## Rh on Ta's site in amorphous Ru50Ta50, mean over sites
PBEsol on r2SCAN geometries results
remark: the same calculation in r2SCAN missed its lab check; a learned potential made the glass; only 2 sites gave a value; sites were chosen for an easy hop of the host's atom
vacancy-mechanism activation energy referenced to Ta self-diffusion, ΔE$_{m}$ − E$_{b}$ with E$_{b}$ positive for attraction: 0.62 eV

## a-HfO$_{2}$ with an OH site density of 6.7 sites/nm², inhibitor layer of pivalic acid (bound by tBuCOOH + OH* → C5H9O2* + H2O), slab cell with a surface area of 1.19 nm²
HSE06-D3(BJ)//r2SCAN+rVV10 results
remark: r2SCAN+rVV10 missed its lab check on layers' densities and losses; one patch of a glass that a learned potential made
saturated surface coverage, with filling stopped when sites run out or the energy gain per further molecule is more than 1.0 eV below that of the first: 3.3 molecules per nm²

## trimethyl(pyrrolidino)silane adsorbed on diamond(100)-(2×1), with one H on each dimer atom, not dissociated, surface concentration 0.99E14 cm-2
HSE06-D3//r2SCAN+rVV10 results
remark: not checked against measurements
adsorption energy E$_{ads}$ (negative = exothermic): -0.65 eV

## beta-silicon nitride, Si-site Ge neighboring the N vacancy (Ge$_{\mathrm{Si}}$–V$_{\mathrm{N}}$), charge 0, spin 1/2, on the N site with 3 Si at a mean 1.73 Å, about Cs symmetry, nucleus: N with 3 Si at 1.72 to 1.73 Å, 1.72 Å from the atom with the most spin, mean of 2 alike
r2SCAN on HSE06 geometries results
C$_{Q}$(¹⁴N): -2.22 MHz
N↑ − N↓ in the atom's Voronoi cell: 0.044 electrons

## O interstitial in amorphous In-Ga-Zn-O (In:Ga:Zn = 10:1:1), at a site where it rests at charge 0 as a peroxide ion, with O bonded to In at 2.23 Å, In at 2.25 Å, and O bonded to Zn at 1.97 Å, In at 2.26 Å, In at 2.41 Å, Fermi level at the conduction band minimum, against ½O2
HSE06 (relaxed in HSE06) results
remark: a learned potential made the glass; not checked against measurements, and a related check on crystals missed; one site in one model
E^f (q = 0): 0.94 eV
E^f (q = -1): 0.75 eV
E^f (q = -2): 0.10 eV

## wurtzite-structure Al$_{0.67}$Sc$_{0.33}$N with 16.7% of its cation sites occupied by Lu, no applied stress, one SQS realization with cell contents Al$_{24}$Sc$_{16}$Lu$_{8}$N$_{48}$
r2SCAN+rVV10 results
effective coordination number around Al: 3.9
average bond distance of Al to its bonded neighbors: 1.917 Å
effective coordination number around Sc: 4.0
average bond distance of Sc to its bonded neighbors: 2.097 Å
effective coordination number around Lu: 4.1
average bond distance of Lu to its bonded neighbors: 2.176 Å

## ordered Mg$_{0.625}$Hg$_{0.375}$ (No. 193), DFT-r2SCAN optimised crystal structure
LAK results
ρλ along the a axis at constant λ: 18.1 ×10⁻¹⁶ Ω m²
ρ₀λ product along c (constant mean free path approximation): 15.1 ×10⁻¹⁶ Ω m²
ratio λ/⟨σ⟩ of mean free path to direction-averaged conductivity (constant λ): 17.0 ×10⁻¹⁶ Ω m²

## unsupported 8-cation-layer (111) slab cleaved from ferroelectric o-Hf$_{0.5}$Zr$_{0.5}$O$_{2}$ (Pca21), P ∥ c, alternating Hf/Zr planes, 4 H$_{2}$O(ads)/45 Å² on each face
PBEsol on r2SCAN+rVV10 geometries results
remark: not checked against measurements; includes the effect of the field from its faces' net charge
slab energy in excess of the bulk crystal and free H$_{2}$O at 0 K, divided by the total area of both surfaces: -0.192 J/m^2
E$_{form}$ from bulk monoclinic P21/c and free molecular H$_{2}$O at 0 K: 21.3 meV per cation

## amorphous InGaZnO$_{4}$ cooled from the melt at 270 K/ps, O atom (bonded to 2 In and 1 Ga at 1.87 to 2.15 Å), defect-free, melt-quenched sample 7
LAK on r2SCAN geometries results
remark: such values missed their lab check; a learned potential made the glass
oxygen-17 quadrupolar coupling C_Q: 4.87 MHz

## SiO$_{2}$ on strained Si$_{0.75}$Ge$_{0.25}$(110), lattice-matched in-plane to Si, Si dangling bond (backed by three Si, a centre of the Pb family) near the interface, 0.9 Å into the Si0.75Ge0.25 from interface 1, total charge 0, reaction: Si• + HCl → Si-Cl + H
r2SCAN+rVV10 results
remark: one path at one site in one model; the released atom ends up bonded, not free; not checked against measurements
initial-state energy on the reaction path, measured from the bare neutral dangling bond and isolated HCl: 0.56 eV
transition-state energy relative to the isolated neutral dangling bond and gas-phase HCl: 0.74 eV
ΔE of reaction, isolated reactants to isolated products: 0.50 eV

## one F atom replacing one O atom in amorphous In-Ga-Zn oxide (In:Ga:Zn atomic ratio 2:1:2), O site with bond lengths of 2.00, 2.10 Å (O–Zn) and 2.15, 2.18 Å (O–In) before defect formation, ε$_{F}$ at the CBM, μ = ½E(F$_{2}$) and ½E(O$_{2}$)
r²SCAN results
remark: a learned potential made the glass; not checked against measurements; one site in one model
E^f (q = +1): -1.35 eV

## dehydrated amorphous SiO$_{2}$ surface exposing strained silicon atoms and bearing 1.4 free OH groups per square nanometer, surface O atom (bonded to Si, and to C of the adsorbate; 1.2 Å below the adsorbate-free surface's top heavy atom) beside reacted benzaldehyde (inserted into a surface Si-O bond), surface coverage 0.69 nm⁻²
r2SCAN on r2SCAN+rVV10 geometries results
remark: one small patch, and a learned potential made the glass; the surface is metastable, as it has a lower form; other products may be lower
initial-state Bader charge of O (no core hole): -1.39 e
atoms-in-molecules (AIM) charge on O with the core vacancy present and its charge counted: -0.80 e

## 8-formula-unit anatase TiO$_{2}$ supercell with 1 Zr substituted for Ti, (101) epilayer, biaxial strain -2%, SG Cm
LDA results
remark: not checked against measurements
energy cost of straining the stress-free cell: 21.8 meV per formula unit
average in-plane stress (tensile positive): -4.9 GPa

## reaction MoCp(CO)2(NO)* → Mo(cyclo[CCHCHCHCH])(CO)2(NO)* + H* on Mo(110) precovered with 1.1 (Cp) per nm², lateral cell area: 1.75 nm²
harmonic transition-state theory on optB88-vdW//rev-vdW-DF2 results
remark: the same calculation in rev-vdW-DF2 missed its lab check on clean surfaces' barriers; the barrier may be too high, as the path starts above the reactants' lowest state; may be too fast, as any rise to the separated fragments isn't counted
log₁₀ of the reaction probability per gas-surface collision at 300 °C, without blocking by the layer: 0.0

## 2H-WSe$_{2}$ (P63/mmc) substitutionally doped with arsenic to 5.0×10²⁰ cm⁻³ (1.56% of the selenium sites), layered bulk, neutral dopants in a periodic supercell, undoped r2SCAN+rVV10 lattice parameters, without SOC
TASK on r2SCAN+rVV10 geometries results
remark: not checked against measurements
ratio of free-hole concentration to dopant concentration: 1

## rhodium silicide (No. 198), random distribution of silicon vacancies, c = 6.2/100 per lattice site, or 12% relative to Si sites only
r2SCAN on PBEsol geometries results
electronic density of states at the Fermi energy, N(E$_{F}$): 0.47 states/(eV atom)

## B1 zirconium nitride, P–vacancy pair moving on the N sublattice, path: the lowest for long-range travel
PBEsol results
remark: not checked against measurements
migration energy barrier: 3.82 eV
volume of migration, defined as +∂E$_{m}$/∂p: 3.7 Å³
minimum ∂E$_{m}$/∂ε$_{biax}$ over orientations, (001) plane, tensile strain positive: -390 meV/%
highest slope of migration energy vs. tensile biaxial strain in the (001) plane among hop orientations: 45 meV/%
lower limit over orientations of the slope of hopping barrier versus tensile strain, uniaxial loading along [100]: -163 meV/%
maximum strain derivative of the migration barrier over orientations, uniaxial stress along [100] (tensile strain positive): 201 meV/%

## B interstitial inside the layer of free-standing monolayer 2H-MoTe$_{2}$
r2SCAN+rVV10 + SOC results
remark: such values missed their lab check
(+1/0) donor level above the valence band: 0.36 eV
(+1/0) donor level below the conduction band: 0.68 eV
position of the +1/0 defect transition level relative to E$_{vac}$: -4.59 eV
(0/-1) acceptor level above the valence band: 0.80 eV
(0/-1) acceptor level below the conduction band: 0.23 eV
position of the 0/-1 defect transition level relative to E$_{vac}$: -4.14 eV

## titanium nitride (No. 225), diffusion of interstitial O
r2SCAN+rVV10 + harmonic transition-state theory on rescaled r2SCAN geometries and vibrations results
remark: not checked against measurements; most of the impurity would be trapped at vacancies, so a measured diffusivity would be lower
log10 of the diffusion coefficient in m²/s at 100 °C: -23.4
log10 of the diffusion coefficient in m²/s at 400 °C: -15.6
log10 of the diffusion coefficient in m²/s at 800 °C: -12.0
diffusion E$_{a}$ (local Arrhenius slope, 400 °C): 1.30 eV
log₁₀[D₀/(m² s⁻¹)] at 400 °C: -5.9

## polar orthorhombic (Pca21) ZrO2 with Mg on 3.12% of the cation sites and compensating vacancies on 1.56% of the O sites, (111) film at 0% biaxial strain, one quasi-random Zr31MgO63 cell, uniform polarization reversal through the tetragonal structure
HSE06 on r2SCAN+rVV10 geometries results
remark: not checked against measurements
polarization reversal barrier: 30.6 meV per formula unit

## N-doped Pca2₁ ZrO$_{2}$ with N substituting on 3.12% of the anion sublattice and compensating O vacancies on 1.56% of O sites, polarization flipped uniformly in a stress-free Zr$_{32}$O$_{61}$N$_{2}$ cell, polar layers and nonpolar spacers trading roles
HSE06 on r2SCAN+rVV10 geometries results
remark: not checked against measurements
polarization reversal barrier: 48.6 meV per formula unit

## a-In-Ga-O (cation ratio In:Ga = 3:1), In atom (bonded to 6 O; 3.84 Å from the defect) at an O vacancy (charge 0; the missing O was bonded to 1 In and 2 Ga; nearest metals Ga at 1.6 Å, Ga at 1.9 Å, In at 2.0 Å, Ga at 3.2 Å and In at 3.2 Å)
r²SCAN results
remark: such values missed their lab check, which had only other elements; a learned potential made the glass
nuclear quadrupole interaction constant C_Q(¹¹⁵In): -187 MHz
quadrupolar asymmetry parameter η$_{Q}$: 0.78

## organosilica glass (SiCOH) with Si:CH3 = 3:2 (model composition Si$_{27}$C$_{18}$O$_{45}$H$_{54}$), reaction Si-CH3 + H2 → Si-H + CH4 of one molecule with one Si-CH3 bond, avg. over 3 typical bond sites
r2SCAN on r2SCAN+rVV10 geometries results
remark: barely checked against measurements; the glass is a bond-switching model; probably about 0.2 eV too low, to judge by coupled cluster on molecules
saddle-point energy (isolated molecule + pristine glass taken as zero): 3.06 eV
activation energy E$_{a}$ from the lowest-energy pre-reaction state at the bond: 3.07 eV

## pristine amorphous Al$_{2}$O$_{3}$, aniline adsorbed, 1.11 nm² surface unit cell, gas-phase pressure of 10 Pa
transition-state theory on HSE06-D3(BJ)//r2SCAN+rVV10 results
remark: not checked against measurements; one patch of a glass that a learned potential made
log10(equilibrium coverage) of the molecularly adsorbed species at 250 °C, as a fraction of sites and with reactions neglected: 0.0

## bare Ru(0001), reaction [C3H8N]* + HfCp(NMe2)3 → NMe2* + [C3H8N]Hf(C5H5)(NMe2)2* (HfCp(NMe2)3 = (cyclopentadienyl)tris(dimethylamido)hafnium) at a full inhibitor layer of trimethylamine (bound by NMe3 → C3H8N* + ½ H2; 3.2 per nm²), 1.57 nm² cell, gas at 10 Pa
transition-state theory on rev-vdW-DF2//r2SCAN+rVV10 results
remark: not checked against measurements; an unconfirmed saddle; the product can fall back, so it assumes a further step that takes 1 s; with estimated vibrations
base-10 logarithm of the per-site net rate in s⁻¹ at 150 °C, assuming no competing reactions: -29.2
base-10 logarithm of the per-site net rate in s⁻¹ at 250 °C, assuming no competing reactions: -27.6
base-10 logarithm of the per-site net rate in s⁻¹ at 350 °C, assuming no competing reactions: -26.4

## bare Cu(111) surface, reaction BuCCH → C6H9* + H* (by C-H scission; BuCCH = 1-hexyne), 0.88 nm² surface unit cell, gas-phase pressure of 10 Pa
transition-state theory on optB88-vdW//r2SCAN+rVV10 results
remark: r2SCAN+rVV10 missed its lab check on sticking probabilities
Arrhenius activation energy of the surface reaction starting from the adsorbed state at 250 °C: 1.48 eV
common logarithm of the forward reaction rate coefficient (per second, from the adsorbed state) at 250 °C: 0.0
log10 of the back-reaction rate constant in s⁻¹ at 250 °C: 2.7
log10 of the reaction probability at 250 °C: -5.0

## pseudomorphic Rh on Pd(100)
rev-vdW-DF2 results
remark: the same calculation in r2SCAN+rVV10 missed its lab check on wetting
ΔE per atom for adding monolayer 1 from unstrained bulk metal (< 0 for wetting): 0.59 eV
energy cost per atom of growing monolayer 2 from strain-free bulk metal: -0.08 eV
energy cost per atom of growing monolayer 3 from strain-free bulk metal: -0.01 eV
energy per unit area to cover the bare substrate with one monolayer taken from the bulk metal: 1.24 J/m^2
energy released per atom on forming the first monolayer from free gas-phase atoms (positive if exothermic): 5.52 eV
energy cost per atom of placing the first monolayer in the second layer, with the substrate's top layer above it: -0.40 eV

## gas-phase reaction Y(NiPr2)3 → Y(NHiPr)(NiPr2)2 + propene
PBE0-D3(BJ) results
remark: not checked against measurements
ΔrH(298 K): 91.0 kJ/mol
ΔS$_{rxn}$ at 298 K and 1 bar: 205 J/(mol K)

## SiF$_{2}$I_ad → SiFI_ad + F_ad on δ-Ni$_{2}$Si (100) (Ni-terminated, axes b < a < c)
harmonic transition-state theory on RPBE//rev-vdW-DF2 results
remark: a bond is so stretched that an adsorbate may be little more than its pieces
log₁₀ of the forward rate constant k$_{f}$ (s⁻¹) at 200 °C: -0.4
log₁₀ of the forward rate constant k$_{f}$ (s⁻¹) at 300 °C: 1.9
log₁₀ of the forward rate constant k$_{f}$ (s⁻¹) at 400 °C: 3.5

## CH$_{3}$C* → CH$_{3}$* + C* on Al-terminated Al$_{3}$Ti(110)
RPBE//rev-vdW-DF2 results
remark: not checked against measurements
reaction energy with each species adsorbed separately: 0.69 eV

## AuTl$_{2}$ (No. 140), DFT-r2SCAN optimised crystal structure
r2SCAN + Boltzmann transport with a constant mean free path results
remark: this method missed its lab check; the bands' parts of the mean Hall coefficient nearly cancel, so unequal scattering could change even its sign
ordinary low-field Hall coefficient R$_{H}$ for B ∥ a at 295 K (negative for electrons): -3.42 ×10⁻¹⁰ m³/C
ordinary weak-field Hall coefficient at 295 K with the field along the c axis (negative for electron-like carriers): -0.918 ×10⁻¹⁰ m³/C
ordinary Hall coefficient R$_{0}$ in the weak-field limit at 295 K, averaged over directions (negative for electron-like carriers): -2.58 ×10⁻¹⁰ m³/C

## P42/nmc HfO$_{2}$ containing 12.5 cation% La, 6.25 cation% Ce and compensating vacancies on 3.12% of O sites, no applied stress, one SQS realization with cell contents Hf$_{26}$La$_{4}$Ce$_{2}$O$_{62}$
LDA results
remark: not checked against measurements; the tetragonal cell is distorted, and is tetragonal only on average; the cell is held, and may deform if free
⟨ε$_{∞}$⟩: 5.33